Computed values

Calculations on ZrIrZn5 (P4/mmm, #123) with DFT (PBEsol) yield a cell volume per atom of 16.4 Å³/atom. With DFT (r2SCAN), we obtain for In3Al2P3As2 (R3m) (at 1 GPa) a relative volume change of -1.356 %. Calculations on NbIr2Co (P4/mmm, #123) with SevenNet-0 (machine-learned potential) yield a lowest optical phonon frequency at Γ (imaginary shown as negative) of 86.99 cm-1. With MACE-MPA-0 (machine-learned potential), we obtain for In5Sn2 (C2/m, #12) (under uniaxial strain of +1.5% in the [100] direction, other dimensions fixed) (remark: doubtful: it relaxed to a cell whose proportions differ from the given one's by over 8%) a ΔE vs. the undeformed cell of 0.776 meV atom⁻¹ and a σ (uniaxial, tension positive) of 0.581 GPa.